Simulation summary

Within r²SCAN, the monoclinic Sc4CN(100) surface [C2/m] is found to have a surface formation energy of 1.4 J/m^2.
cubic Ac2O3 [Ia-3] was studied in DD-r2SCANH with r2SCAN's spin-orbit coupling, where its calculated bandgap equals 4.8 eV.
the orthorhombic La3SiO2N3(011) surface [Fmm2] was studied in r²SCAN, where its surface formation energy equals 1.2 J/m^2.
the gamma-Mg2GeO4(100) surface was studied in r2SCAN+rVV10, where its CBM depth below vacuum (semi-local functional) equals 5.02 eV and its semilocal ionization energy equals 9.15 eV.
the orthorhombic Zr4CoN2(130) surface [Cmcm] was studied in RPBE, where its H adsorption energy (RPBE) equals -1.03 eV.
Substitutional Ga on the P site in beta-CdP2 was studied in r2SCAN, against HSE06's band edges, where its donor ionization energy equals 1.68 eV, its acceptor CTL w.r.t. VBM equals 1.21 eV, its depth of the defect's deepest level from the nearer band edge equals 0.93 eV, its defect emission peak energy equals 1.03 eV and its defect capture barrier E_b (classical) equals 1.46 eV.
Within r2SCAN+rVV10, the monoclinic GeVTe6(20-1) surface [C2/m] is found to have a surface formation energy of 0.2 J/m^2.
Within r²SCAN, Ba3SrSb2O9 [P-1] (no spin) is found to have a calculated bandgap of 4.0 eV.
Within r²SCAN, NpPd7 [Fm-3m] is found to have an average volume per atom of 16 Å³ per atom.
tetragonal Zn5TeSe4 [I-4] was studied in LDA, where its net spin moment equals 0.0 μB per atom.
The (21-30) surface of wurtzite InAs [P63mc] was studied in r2SCAN+rVV10, where its surface formation energy equals 0.6 J/m^2. Measurements on InAs (F-43m) find a surface energy of 0.43 J/m² (single crystal, (110) face, indentation).
defect chalcopyrite CdGa2Te4 was studied in the study of doping limits (r2SCAN+rVV10, against HSE06's band edges), where its upper limit of the Fermi level under n-type doping, measured down from the CBM equals 0.63 eV, its p-type doping limit above the VBM equals 0.32 eV and its lesser of the p-type doping limit above E_V and the n-type doping limit below E_C equals 0.32 eV.
N in an interstitial position in tetragonal Ga4SnSb2Te [I-42m] was studied in r2SCAN+rVV10 (remark: may include the filling of a band), where its binding energy (BE) of one additional N atom equals -2.16 eV.
the tetragonal Ta5Ge2As(213) surface [I4/mcm] was studied in r²SCAN, where its surface formation energy equals 1.7 J/m^2.
Within QSGW, Mg3BiSb [P3m1] is found to have a calculated bandgap of 0.8 eV.
orthorhombic VFeB [Pnma] was studied in r²SCAN, where its modulus of rigidity equals 181 GPa and its Young modulus equals 439 GPa.